Simulation summary

Calculations on antipolar Pbca ZrO2 co-doped with 12.5% Gd on the cation sublattice and 6.25% F on the anion sublattice (stress-free, Zr28Gd4O60F4 SQS supercell, one configuration) with r²SCAN (remark: not checked against measurements) yield an energy relative to the polar orthorhombic Pca2_1 phase of -7.4 meV per formula unit. With PBEsol on r2SCAN geometries, we obtain for N-site Au in NbN [P-6m2] (chemical potentials bounded by the elemental phases or spontaneous vacancy formation, competing compounds not considered) (remark: not checked against measurements) a heat of solution of bulk gold at the Nb-rich limit of 8.33 eV and a heat of solution of bulk gold at the N-rich limit of 10.99 eV. Calculations on a single In adatom on bare β-Mo2N(001) with transition-state theory on rev-vdW-DF2 (remark: the same calculation in r2SCAN+rVV10 missed its lab check on barriers) yield an adatom hop rate per path along the easy diffusion direction at 25 °C of 6700 s⁻¹, an adatom hop rate per path along the easy diffusion direction at 100 °C of 380000 s⁻¹, an adatom hop rate per path along the easy diffusion direction at 250 °C of 3.7e+07 s⁻¹ and an adatom hop rate per path along the easy diffusion direction at 400 °C of 4.8e+08 s⁻¹. With optB86b-vdW, we obtain for monolayer H-MoTe2 on a monolayer of polar Ga2Te3 isostructural with α-In2Se3 (2×2 on √3×√3 cells, rotated by 30°, the polar layer strained to fit, the polar layer's dipole towards H-MoTe2, which lies on its fourfold side) (remark: not checked against measurements; rough, as the gap is nearly or fully closed) a valence band offset (H-MoTe2's edge minus the polar layer's) of -0.634 eV, a valence band edge of H-MoTe2 relative to the vacuum below the polar layer of -5.751 eV, a conduction band offset (H-MoTe2's edge minus the polar layer's) of 0.450 eV and a conduction band edge of H-MoTe2 relative to the vacuum below the polar layer of -4.595 eV.